Computed values

According to r²SCAN+rVV10 on rev-vdW-DF2 geometries, an ordered monolayer of the sulfonic acid C6H6O3S (R-SO3H → RSO3* + ½ H2, R = phenyl) on bare Pt(111) (3.75 molecules per nm², 1 per cell) (remark: this kind of calculation missed its lab check; such changes were mostly too negative; includes a rearrangement of the surface) has a change in work function on coating of -2.72 eV.
According to optB86b-vdW on r²SCAN geometries, interstitial vanadium diffusion in tetragonal C1 N1 Ti2 in I4_1/amd, tetragonal (alloy with ordered site occupancies) (remark: not checked against measurements) has a migration barrier (along [100]) of 0.67 eV, a migration barrier (in all three dimensions) of 0.97 eV and a solution energy at the highest saddle (against bulk V) of 7.84 eV.
At the HSE level, H at an interstitial site complexed with Al at the Si position in tetragonal O4 Si1 Zr1 in I4_1/amd, tetragonal (most stable configuration of each charge state) (remark: not checked against measurements) shows a relaxation volume (charge 0) of 5.6 Å³, a slope of the formation energy with tensile biaxial strain in the (001) plane (charge 0) of -56 meV/%, a slope of the formation energy with tensile strain under uniaxial stress along [100] (charge 0, minimum over orientations) of -58 meV/% and a slope of the formation energy with tensile strain under uniaxial stress along [100] (charge 0, maximum over orientations) of 4 meV/%.
At the ωB97X-D3(BJ) level, the transition state of the gas-phase protolysis W((CH3)3CN)2(N(CH3)2)2 + HCOOH → W((CH3)3CN)2(N(CH3)2)(HCOO) + HN(CH3)2 (singlet path) shows a H-N distance (forming bond) of 1.48 Å and a H-N Mayer bond order (forming bond) of 0.27.
According to r²SCAN, Si substituting for W at the (103)[010] symmetric tilt grain boundary in C11b WSi2 (one antisite atom per 1.00 nm²) (remark: not checked against measurements) has a free-surface segregation energy from a substitutional site in bulk WSi2 (negative if bound) (antisite atom at its most stable site on either fracture surface) of -4.94 eV.
At the HSE06 ΔSCF on r²SCAN+rVV10 geometries level, a Cl atom (in Cl4Si2; bonded to Si) of reacted Si2Cl6 (split into Cl4Si2 (on N and Si) and 2 × Cl (on Si)) on bare (0001)-oriented β-Si3N4 surface (adsorbed at an areal density of 0.67/nm²) (remark: its lab check passed, but had no case like this; the surface is metastable, as it has a lower form; other products may be lower) shows a core-level Cl 2p3/2 binding energy (from the vacuum level of the adsorbate-free surface, calibrated to one measured line) of 205.64 eV.
According to r²SCAN on r²SCAN+rVV10 geometries, an F atom (bonded to Nb; F-Nb 1.89 Å; one of 4 alike) of intact adsorbed NbF5 on bare Cu(111) (coverage 1.14 per nm²) has a Bader charge of F (ground state) of -0.66 e, a Bader charge of F (with the core hole, counting its charge) of -0.02 e and an adsorbate's gain of Bader electrons with the core hole (which overstates the charge transfer) of 0.67.
According to r²SCAN, orthorhombic Pd1 Si1 in Pnma, orthorhombic (MnP-type, b < a < c, (101)[010] shear, all other stress components relaxed) has a true shear stress (at 1.4% shear strain) of 1.17 GPa, a true shear stress (at 3.5% shear strain) of 2.90 GPa, a true shear stress (at 7% shear strain) of 5.64 GPa, a true shear stress (at 10.5% shear strain) of 7.98 GPa, a true shear stress (at 12.2% shear strain) of 8.90 GPa and a true shear stress (at 14% shear strain) of 9.60 GPa.
According to r²SCAN with HSE06 band edges, Sr at the Al position in normal spinel MgAl2O4 (remark: a further charge may be stable; this method missed its lab check) has a highest stable charge of 0.00 e and a lowest stable charge of -1 e.
At the HISS level, Cr on Ti's site in rutile TiO2 in P42/mnm (net spin 2 μB at charge 0 and 3 μB at charge -1) (remark: depends on the cell's size) shows a mass-weighted displacement ΔQ between the charge states (0/-1) of 2.20 amu^½ Å and a largest displacement of an atom between the charge states (0/-1) of 0.13 Å.
At the HSE level, near-interfacial V_O (F added) in Al2O3/Ge(001) (d = 0.4 Å from interface 1 (upper Ge(001)/a-Al2O3 interface) into amorphous Al2O3) (remark: one site in one model; one charge is only metastable; includes a wider rearrangement of the stack; this method missed its lab check) shows a transition level above valence band of Ge (-2/-3) of 0.76 eV.
According to HSE, Ag at the Al position in corundum (Al2O3) (charge +1, spin 1/2, about C1 symmetry, nucleus: O with 3 Al at 1.91 to 2.06 Å and 1 Ag at 2.00 Å, 2.0 Å from the atom with the most spin) has a principal ¹⁷O hyperfine value (smallest in size) of -5.53 MHz, a principal ¹⁷O hyperfine value (middle in size) of -5.59 MHz, a principal ¹⁷O hyperfine value (largest in size) of -26.6 MHz and a core-polarization part of the isotropic ¹⁷O hyperfine coupling of 5.27 MHz.